derived from HSE06, and from the study of self-trapping (r2SCAN, with the carrier's self-interaction removed) predicts that K3Nb3O6(BO3)2 [Pmc21] has a theoretical band gap minus the self-trapped hole level depth of 1.95 eV.